At the ωB97M(2)//PBE0-D3(BJ) level, the gas-phase reaction GaH2(SiH3) → GaH(SiH3) + H (remark: not checked against measurements) shows a reaction enthalpy for bond cleavage at 298 K of 330.1 kJ mol⁻¹. At the CCSD(T)//PBE0-D3(BJ) level, the gas-phase reaction TiMe(NMe2)3 → Ti(NMe2)3 + Me shows a reaction enthalpy for bond cleavage at 298 K of 283.1 kJ mol⁻¹. At the CCSD(T)//PBE0-D3(BJ) level, the gas-phase reaction Cr(CO)5(PMe3) → Cr(CO)4(PMe3) + CO (remark: the program warned about an electronic state) shows a reaction enthalpy for bond cleavage at 298 K of 182.4 kJ mol⁻¹. At the CCSD(T)//PBE0-D3(BJ) level, the gas-phase reaction SiMe3(NHSiMe3) → SiMe3 + NHSiMe3 (remark: not checked against measurements) shows a reaction enthalpy for bond cleavage at 298 K of 484.1 kJ mol⁻¹. At the CCSD(T)//PBE0-D3(BJ) level, the gas-phase reaction InMe2(NiPr2) → InMe2 + NiPr2 (remark: not checked against measurements) shows a reaction enthalpy for bond cleavage at 298 K of 269.2 kJ mol⁻¹. According to ωB97M-V//PBE0-D3(BJ), the gas-phase reaction B(NHMe)3 → B(NHMe)2 + NHMe (remark: not checked against measurements) has a reaction enthalpy for bond cleavage at 298 K of 499.7 kJ mol⁻¹, a ΔG_r at 298 K and 1 bar of 442 kJ mol⁻¹, a ΔG_r at 500 K and 1 bar of 403 kJ mol⁻¹ and a ΔG_r at 700 K and 1 bar of 364 kJ mol⁻¹. At the r2SCAN-D4//PBE0-D3(BJ) level, the gas-phase reaction WCp(CO)2(NO) → WCp(CO)(NO) + CO (remark: this method missed its lab check; a ground state's spin is unsure) shows a reaction enthalpy for bond cleavage at 298 K of 281.5 kJ mol⁻¹. According to ωB97M(2)//PBE0-D3(BJ), the gas-phase reaction SnF3 → SnF2 + F has a reaction enthalpy for bond cleavage at 298 K of 250.4 kJ mol⁻¹. At the CCSD(T)//PBE0-D3(BJ) level, the gas-phase reaction AlH3(NCMe) → AlH3 + MeCN (NCMe: acetonitrile) shows a reaction enthalpy for bond cleavage at 298 K of 83.9 kJ mol⁻¹. At the CCSD(T)//PBE0-D3(BJ) level, the gas-phase reaction MnF3 → MnF2 + F shows a reaction enthalpy for bond cleavage at 298 K of 294.3 kJ mol⁻¹. At the r2SCAN-D4//PBE0-D3(BJ) level, the gas-phase reaction In(NMe2)2(OH) → In(NMe2)(OH) + NMe2 (remark: not checked against measurements) shows a reaction enthalpy for bond cleavage at 298 K of 180.0 kJ mol⁻¹. According to CCSD(T)//PBE0-D3(BJ), the gas-phase reaction Hf(CF3)Cl3 → Hf(CF3)Cl2 + Cl (remark: not checked against measurements; a species has a lower, rearranged form) has a reaction enthalpy for bond cleavage at 298 K of 520.0 kJ mol⁻¹. According to ωB97M-V//PBE0-D3(BJ), the gas-phase reaction ZrF4(CO) → ZrF4 + CO (remark: not checked against measurements) has a reaction enthalpy for bond cleavage at 298 K of 25.8 kJ mol⁻¹, a ΔG_r at 298 K and 1 bar of -10 kJ mol⁻¹, a ΔG_r at 500 K and 1 bar of -36 kJ mol⁻¹ and a ΔG_r at 700 K and 1 bar of -62 kJ mol⁻¹. At the PBE0-D3(BJ) level, the gas-phase reaction GaPhCl2 → GaCl2 + Ph (remark: not checked against measurements) shows a reaction enthalpy for bond cleavage at 298 K of 346.8 kJ mol⁻¹ and a reaction entropy at 298 K and 1 bar of 186 J/(mol K). At the ωB97M(2)//PBE0-D3(BJ) level, the gas-phase reaction WHF5 → WF5 + H (remark: not checked against measurements) shows a reaction enthalpy for bond cleavage at 298 K of 203.4 kJ mol⁻¹. At the ωB97M-V//PBE0-D3(BJ) level, the gas-phase reaction Pd(iPr-amd)2 → Pd(iPr-amd) + iPr-amd (iPr-amd: N,N'-diisopropylacetamidinato) (remark: not checked against measurements) shows a reaction enthalpy for bond cleavage at 298 K of 305.3 kJ mol⁻¹, a ΔG_r at 298 K and 1 bar of 233 kJ mol⁻¹, a ΔG_r at 500 K and 1 bar of 183 kJ mol⁻¹ and a ΔG_r at 700 K and 1 bar of 133 kJ mol⁻¹.